HSE06 run on β-gallium sesquioxide, substitutional nitrogen impurity at the oxygen site paired with a substitutional germanium impurity at the gallium site, charge +1, spin 1/2, on the Ga site with 4 O at a mean 1.84 Å and the O site with 3 Ga at a mean 1.87 Å, about C1 symmetry, nucleus: Ga with 4 O at 1.82 to 1.87 Å, 3.39 Å from the atom with the most spin finished: C_Q(⁶⁹Ga) = -16.7 MHz, asymmetry parameter of the electric-field-gradient (EFG) tensor = 0.89, Voronoi spin population of the atom = -0.001 electrons, N_p↑ − N_p↓ in the atom's PAW sphere = -0.001 electrons